Calculated properties

We ran ωB97X-D3(BJ) on the gas-phase reaction SnCl4 + CH3CH2OH → Sn(CH3CH2O)Cl3 + HCl and found that its ΔrS(298 K, 1 bar) is -5.9 J/(mol K) and its ZPE contribution to the enthalpy of reaction is -10.3 kJ/mol.